Simulation summary

Formula, Space group, Case, Method, Remark, Result
rhombohedral CdZrN₂, No. 166, -, PBEsol, -, volume 12.6 Å³ per atom
Sn2Ge5Si, P3m1, "In substituting for Sn (next to 1 Ge and 3 Si), 12.5% In", r2SCAN, -, lattice constant a 4.142 Å; lattice constant c 13.67 Å; mean distance from the doped site to its 4 nearest neighbours 2.570 Å; change in volume per atom -0.125 %
tetragonal FeCoNi, No. 107, -, revPBE, doubtful: it includes the strain energy of another functional's geometry, formation energy 0.02 eV per atom
Sr2TiSnO6, I4/m, "(100) surface, 11.3 Å film", r2SCAN, -, theoretical smallest direct gap 3.254 eV
orthorhombic CoAuSi₂, No. 31, "point defect V_Si⁰ (site 2 of 2), 32-atom cell, from the pure elements", PET-OMat-S (machine-learned potential), -, formation energy 0.00 eV
monoclinic Ge₅SiN₈, No. 6, "point defect Bi_Ge (site 1 of 5), 1 in 10", PBE, doubtful: it includes the strain energy of another functional's geometry, substitution energy 4.33 eV
CdI2-type hafnium diselenide, -, "two-dimensional (2D) nanosheet, 2 layers", PET-OMat-S+D3(BJ) (machine-learned potential), -, cleavage energy 0.44 J/m²
tetragonal Sc₂O₂Se, No. 139, -, HSEsol, -, theoretical widest gap near the Fermi level 1.886 eV; theoretical gap between filled and empty levels 1.886 eV
tetragonal Ag₂HgSiTe₄, No. 121, "(100) face, 6.3 Å film", PBEsol, -, theoretical band gap 0.97 eV
triclinic Na₂H₆SeSO₁₀, No. 1, -, MACE-MPA-0 (machine-learned potential), -, bulk modulus 22 GPa
hexagonal indium, No. 194, "(0001) face, 8.3 Å film", r2SCAN+rVV10, -, density of states within about 0.2 eV of the Fermi level 0.470 states/eV per atom
rhombohedral scandium oxide, No. 160, "(11-20) face, 6.8 Å film", SevenNet-l3i5+D3(BJ) (machine-learned potential), -, surface energy 1.32 J/m²
tetragonal BiOBr, P4/nmm, "neutral H interstitial, 24-atom cell", rVV10, -, largest shift of a host atom 0.609 Å
RuRhGa2, Fm-3m, "(110) surface, 10.6 Å film", PBEsol, -, mean distance to the nearest neighbour 2.551 Å; distance between the film's outermost nuclei 8.617 Å; shortest distance between two atoms 2.519 Å
trigonal GaAlN₂, No. 156, "(11-20) face, 7.9 Å film", LDA, doubtful: it includes the strain energy of another functional's geometry, surface energy 2.30 J/m²
YRe2, P63/mmc, "(10-10) surface, 14.1 Å film", r2SCAN, -, density of states within about 0.2 eV of the Fermi level 0.681 states/eV per atom